First-principles data

Within transition-state theory on HSE06-D3(BJ)//r2SCAN+rVV10, the reaction Ru(tmm)(CO)3 → Ru(tmm)(CO)2* + CO (Ru(tmm)(CO)3 = tricarbonyl(trimethylenemethane)ruthenium) at a full inhibitor layer of benzenethiol (bound by PhSH + NH2* → C6H5S* + NH3; 3.4 per nm²), less one molecule per cell, on a-Si₃N₄ with 4.3 NH₂/nm² and 4.3 NH/nm² (1.16 nm² supercell, gas pressure 10 Pa) (remark: not checked against measurements; an unconfirmed saddle; its edge-sharing tetrahedra may be unusually reactive; one patch of a glass that a learned potential made; the slab has a lower form; with estimated vibrations) is found to have a log10 of the net rate per site in s⁻¹ at 150 °C, for this reaction in the absence of competing ones of -22.2, a log10 of the net rate per site in s⁻¹ at 250 °C, for this reaction in the absence of competing ones of -18.0 and a log10 of the net rate per site in s⁻¹ at 350 °C, for this reaction in the absence of competing ones of -15.1.
Within transition-state theory on optB88-vdW//r2SCAN+rVV10, the reaction O-H* + Hf(NMe2)4 → O-Hf(NMe2)3* + HNMe2 (Hf(NMe2)4 = tetrakis(dimethylamido)hafnium) at a full inhibitor layer of dichlorodimethylsilane (bound by SiMe2Cl2 + H* → SiC2H6Cl* + HCl; 2.8 per nm²), less one molecule per cell, on amorphous SiO2 with 4.1 OH per nm² (1.45 nm² cell, gas at 10 Pa) (remark: not checked against measurements; from a constrained structure, not a true saddle; one patch of a glass that a learned potential made; the slab has a lower form; with estimated vibrations) is found to have a log10 of the net rate per site in s⁻¹ at 150 °C, for this reaction in the absence of competing ones of 4.1, a log10 of the net rate per site in s⁻¹ at 250 °C, for this reaction in the absence of competing ones of 3.3 and a log10 of the net rate per site in s⁻¹ at 350 °C, for this reaction in the absence of competing ones of 2.0.
The reaction O-H* + Hf(OtBu)4 → O-Hf(OtBu)3* + tBuOH (Hf(OtBu)4 = tetrakis(tert-butoxo)hafnium) at a full inhibitor layer of butanethiol (bound by BuSH + OH* → C4H9S* + H2O; 3.3 per nm²), less one molecule per cell, on a-HfO₂ with a surface OH coverage of 6.7 per nm² (1.19 nm² supercell, gas pressure 10 Pa) was studied in transition-state theory on rev-vdW-DF2//r2SCAN+rVV10 (remark: not checked against measurements; an unconfirmed saddle; crowded by its periodic images; one patch of a glass that a learned potential made; the separated products may be too high; with estimated vibrations), where its log10 of the net rate per site in s⁻¹ at 150 °C, for this reaction in the absence of competing ones equals -2.3, its log10 of the net rate per site in s⁻¹ at 250 °C, for this reaction in the absence of competing ones equals -3.2 and its log10 of the net rate per site in s⁻¹ at 350 °C, for this reaction in the absence of competing ones equals -3.7.
The reaction [C4H9S]* + Ru(EtCp)(dmpd) → dmpd* + [C4H9S]Ru(EtCp) (Ru(EtCp)(dmpd) = (2,4-dimethylpentadienyl)(ethylcyclopentadienyl)ruthenium) at a full inhibitor layer of butanethiol (bound by BuSH → C4H9S* + ½ H2; 5.6 per nm²), less one molecule per cell, on TiN (100), bare (1.78 nm² supercell, gas pressure 10 Pa) was studied in transition-state theory on rev-vdW-DF2//r2SCAN+rVV10 (remark: not checked against measurements; from a constrained structure, not a true saddle; its electronic state is in doubt; the final products' energy is unknown; the reference layer relaxed to a lower form; with estimated vibrations), where its log10 of the net rate per site in s⁻¹ at 150 °C, for this reaction in the absence of competing ones equals -68.1, its log10 of the net rate per site in s⁻¹ at 250 °C, for this reaction in the absence of competing ones equals -55.4 and its log10 of the net rate per site in s⁻¹ at 350 °C, for this reaction in the absence of competing ones equals -46.7.
Within transition-state theory on r2SCAN+rVV10, the reaction [C2H5O]* + Hf(NMe2)4 → NMe2* + [C2H5O]Hf(NMe2)3 (Hf(NMe2)4 = tetrakis(dimethylamido)hafnium) at a full inhibitor layer of ethanol (bound by EtOH + OH* → C2H5O* + H2O; 4.7 per nm²) on amorphous Ta2O5 with 4.7 OH per nm² (1.27 nm² cell, gas at 10 Pa) (remark: not checked against measurements; from a constrained structure, not a true saddle; in the adsorbed product the ligand only bridges to the surface; one patch of a glass that a learned potential made; the products lie above the transition state; the slab has a lower form; with estimated vibrations) is found to have a log10 of the net rate per site in s⁻¹ at 150 °C, for this reaction in the absence of competing ones of -4.5, a log10 of the net rate per site in s⁻¹ at 250 °C, for this reaction in the absence of competing ones of -4.9 and a log10 of the net rate per site in s⁻¹ at 350 °C, for this reaction in the absence of competing ones of -5.2.
The reaction HfCl4 → HfCl3* + Cl* at a full inhibitor layer of 2,2,6,6-tetramethyl-3,5-heptanedione (enol) (bound by Hthd → C11H19O2* + ½ H2; 1.9 per nm²), less one molecule per cell, on bare Ru(0001) surface (1.57 nm² supercell, gas pressure 10 Pa) was studied in transition-state theory on r2SCAN+rVV10 (remark: not checked against measurements; the product can fall back, so it assumes a further step that takes 1 s; with estimated vibrations), where its log10 of the net rate per site in s⁻¹ at 150 °C, for this reaction in the absence of competing ones equals -1.5, its log10 of the net rate per site in s⁻¹ at 250 °C, for this reaction in the absence of competing ones equals -1.1 and its log10 of the net rate per site in s⁻¹ at 350 °C, for this reaction in the absence of competing ones equals -0.8.
Within transition-state theory on rev-vdW-DF2//r2SCAN+rVV10, the reaction OH* + BuPO3H2 → O2P(OH)Bu* + H2O (BuPO3H2 = butylphosphonic acid) on amorphous Al2O3 with 7.2 OH per nm² (1.11 nm² cell, gas at 10 Pa) (remark: this method missed its lab check on sticking probabilities; no saddle was found; one patch of a glass that a learned potential made; other bonds change too; the path is probably at a poor site; the slab has a lower form; with estimated vibrations) is found to have a log10 of the net rate per site in s⁻¹ at 150 °C, for this reaction in the absence of competing ones of -6.5, a log10 of the net rate per site in s⁻¹ at 250 °C, for this reaction in the absence of competing ones of -2.0, a log10 of the net rate per site in s⁻¹ at 350 °C, for this reaction in the absence of competing ones of 1.1 and a log10 of the net rate per site in s⁻¹ at 450 °C, for this reaction in the absence of competing ones of 1.9.
The reaction Ru(EtCp)2 → C14H17Ru* + H* (by C-H scission; Ru(EtCp)2 = bis(ethylcyclopentadienyl)ruthenium) at a full inhibitor layer of aniline (bound by aniline → C6H6N* + ½ H2; 2.6 per nm²) on bare Mo(110) surface (1.54 nm² supercell, gas pressure 10 Pa) was studied in transition-state theory on r2SCAN+rVV10 (remark: not checked against measurements; a product has no bond to the surface, and might desorb; an unconfirmed saddle; assumes that the H is carried off; other bonds change too; with estimated vibrations), where its log10 of the net rate per site in s⁻¹ at 150 °C, for this reaction in the absence of competing ones equals -19.7, its log10 of the net rate per site in s⁻¹ at 250 °C, for this reaction in the absence of competing ones equals -16.3 and its log10 of the net rate per site in s⁻¹ at 350 °C, for this reaction in the absence of competing ones equals -13.9.
Within transition-state theory on optB88-vdW//r2SCAN+rVV10, the reaction HfCl4 → HfCl3* + Cl* at a full inhibitor layer of ethanethiol (bound by EtSH → C2H5S* + ½ H2; 6.1 per nm²) on bare W(110) surface (1.48 nm² supercell, gas pressure 10 Pa) (remark: not checked against measurements; a product has no bond to the surface, and might desorb; an unconfirmed saddle; other bonds change too; the inhibitors move aside, over an unknown barrier; the product can fall back, so it assumes a further step that takes 1 s; with estimated vibrations) is found to have a log10 of the net rate per site in s⁻¹ at 150 °C, for this reaction in the absence of competing ones of -3.0, a log10 of the net rate per site in s⁻¹ at 250 °C, for this reaction in the absence of competing ones of -5.1 and a log10 of the net rate per site in s⁻¹ at 350 °C, for this reaction in the absence of competing ones of -6.5.
Within transition-state theory on HSE06-D3(BJ)//r2SCAN+rVV10, the reaction HfCpCl3 → Hf(C5H5)Cl2* + Cl* (HfCpCl3 = trichloro(cyclopentadienyl)hafnium) on a-TiO₂ with a surface OH coverage of 4.1 per nm² (1.46 nm² supercell, gas pressure 10 Pa) (remark: r2SCAN+rVV10 missed its lab check on sticking probabilities; one patch of a glass that a learned potential made; the product can fall back, so it assumes a further step that takes 1 s; the product is barely a minimum; the saddle may be that of another motion) is found to have a log10 of the net rate per site in s⁻¹ at 150 °C, for this reaction in the absence of competing ones of -3.4, a log10 of the net rate per site in s⁻¹ at 250 °C, for this reaction in the absence of competing ones of -2.7, a log10 of the net rate per site in s⁻¹ at 350 °C, for this reaction in the absence of competing ones of -2.5 and a log10 of the net rate per site in s⁻¹ at 450 °C, for this reaction in the absence of competing ones of -3.8.
The reaction [C6H5S]* + RuO4 → [C6H5S]ORuO3* at a full inhibitor layer of benzenethiol (bound by PhSH → C6H5S* + ½ H2; 5.4 per nm²), less one molecule per cell, on bare Cu(111) surface (1.48 nm² supercell, gas pressure 10 Pa) was studied in transition-state theory on rev-vdW-DF2//r2SCAN+rVV10 (remark: not checked against measurements; from a constrained structure, not a true saddle; the adsorbed precursor is ionized, so this holds only at about one per cell; the rate leaves out the wait in a deeper state, so may be far too fast; the top may be a constrained point on the way into the layer; with estimated vibrations), where its log10 of the net rate per site in s⁻¹ at 150 °C, for this reaction in the absence of competing ones equals -3.7, its log10 of the net rate per site in s⁻¹ at 250 °C, for this reaction in the absence of competing ones equals -2.9 and its log10 of the net rate per site in s⁻¹ at 350 °C, for this reaction in the absence of competing ones equals -2.4.
Within transition-state theory on HSE06-D3(BJ)//r2SCAN+rVV10, the reaction O-H* + Ru(EtCp)2 → O-Ru(EtCp)* + EtCpH (Ru(EtCp)2 = bis(ethylcyclopentadienyl)ruthenium) at a full inhibitor layer of acetic acid (bound by AcOH + OH* → C2H3O2* + H2O; 3.4 per nm²), less one molecule per cell, on amorphous WO₃ with an OH density of 4.1 nm⁻², as a model of native W oxide (1.46 nm² supercell, gas pressure 10 Pa) (remark: not checked against measurements; from a constrained structure, not a true saddle; its electronic state is in doubt; one patch of a glass that a learned potential made; the separated products may be too high; with estimated vibrations) is found to have a log10 of the net rate per site in s⁻¹ at 150 °C, for this reaction in the absence of competing ones of -10.8, a log10 of the net rate per site in s⁻¹ at 250 °C, for this reaction in the absence of competing ones of -8.2 and a log10 of the net rate per site in s⁻¹ at 350 °C, for this reaction in the absence of competing ones of -6.9.
The reaction O-H* + Mo(NtBu)2(NMe2)2 → O-Mo(NtBu)(NHtBu)(NMe2)2* (Mo(NtBu)2(NMe2)2 = bis(tert-butylimido)bis(dimethylamido)molybdenum) on Cu₂O(100) slab with 5.6 bridge-bonded OH per nm² (native Cu oxide model) (1.43 nm² supercell, gas pressure 10 Pa) was studied in transition-state theory on HSE06-D3(BJ)//r2SCAN+rVV10 (remark: r2SCAN+rVV10 missed its lab check on sticking probabilities; a higher saddle may lie on the way; an unconfirmed saddle; from a constrained structure, not a true saddle; the product can fall back, so it assumes a further step that takes 1 s; with estimated vibrations), where its log10 of the net rate per site in s⁻¹ at 150 °C, for this reaction in the absence of competing ones equals -1.2, its log10 of the net rate per site in s⁻¹ at 250 °C, for this reaction in the absence of competing ones equals -4.6, its log10 of the net rate per site in s⁻¹ at 350 °C, for this reaction in the absence of competing ones equals -6.9 and its log10 of the net rate per site in s⁻¹ at 450 °C, for this reaction in the absence of competing ones equals -8.6.